RuZrSc2 (space group Imm2)
functional: DFT-r2SCAN
atomic volume: 20.4 Å³ per atom

Ir4WV3 (space group Pmmm)
functional: DFT-r2SCAN
atomic volume: 14.0 Å³ per atom

Pt4MoV (space group P4/mmm)
functional: DFT-r2SCAN
atomic volume: 14.9 Å³ per atom

MnTi2S4 (space group R3m)
functional: DFT-r2SCAN
atomic volume: 19.2 Å³ per atom

K2Cu(C2O4)2·4H2O (space group P2_1/c)
functional: r2SCAN+rVV10
atomic volume: 10.4 Å³ per atom

vanadium(III) oxyfluoride (space group P2_1/c)
functional: r2SCAN+U
atomic volume: 10.9 Å³ per atom

TiAl2Ca3O8 (space group P2_1)
functional: DFT-r2SCAN
atomic volume: 11.3 Å³ per atom

SnPdPt2 (space group I-4m2)
functional: DFT-r2SCAN
atomic volume: 16.3 Å³ per atom

Nb2YO5N (space group P1)
functional: DFT-r2SCAN
atomic volume: 12.3 Å³ per atom

RhY6P2Se3 (space group C2/m)
functional: DFT-r2SCAN
atomic volume: 23.6 Å³ per atom

Hf2CoNi (space group Amm2)
functional: DFT-r2SCAN
atomic volume: 15.8 Å³ per atom

Ag2TeS (space group Cm)
functional: r2SCAN+rVV10
atomic volume: 23.3 Å³ per atom